First-principles data

We ran r²SCAN with spin–orbit coupling on monoclinic Rb2BaNb2O7 (space group #12) and found that its spin-splitting energy ΔE (VB) is 0.00 meV, its spin-splitting parameter α of the valence band is 0.00 eV Å, its spin splitting of the conduction band is 0.00 meV and its conduction-band spin-splitting coefficient α is 0.00 eV Å.

We ran r²SCAN with spin–orbit coupling on Ba3LaIrO6 (space group R-3c) and found that its spin-splitting energy ΔE (VB) is 0.00 meV, its spin-splitting parameter α of the valence band is 0.00 eV Å, its spin splitting of the conduction band is 0.00 meV and its conduction-band spin-splitting coefficient α is 0.00 eV Å.

When rhombohedral GeNb(PO4)3 (space group #161) is calculated with r²SCAN with spin–orbit coupling, the spin-splitting energy ΔE (VB) is 0.00 meV and the spin splitting of the conduction band is 0.00 meV.

We ran r²SCAN with spin–orbit coupling on triclinic C22H15ClN2 (space group #2) and found that its spin-splitting energy ΔE (VB) is 0.00 meV, its spin-splitting parameter α of the valence band is 0.00 eV Å, its spin splitting of the conduction band is 0.00 meV and its conduction-band spin-splitting coefficient α is 0.00 eV Å.

We ran r²SCAN with spin–orbit coupling on orthorhombic BaMgS2 (space group #62) and found that its spin-splitting energy ΔE (VB) is 0.00 meV, its spin-splitting parameter α of the valence band is 0.00 eV Å, its spin splitting of the conduction band is 0.00 meV and its conduction-band spin-splitting coefficient α is 0.00 eV Å.

We ran r²SCAN with spin–orbit coupling on ScRhO3 (space group Cmcm) and found that its spin-splitting energy ΔE (VB) is 0.00 meV, its spin-splitting parameter α of the valence band is 0.00 eV Å, its spin splitting of the conduction band is 0.00 meV and its conduction-band spin-splitting coefficient α is 0.00 eV Å.

We ran r²SCAN with spin–orbit coupling on trigonal In2AlF9 (space group #150) and found that its spin-splitting energy ΔE (VB) is 0.00 meV and its spin splitting of the conduction band is 0.00 meV.

When monoclinic PtGaS (space group #4) is calculated with r²SCAN with spin–orbit coupling, the spin-splitting energy ΔE (VB) is 66 meV and the spin splitting of the conduction band is 90 meV.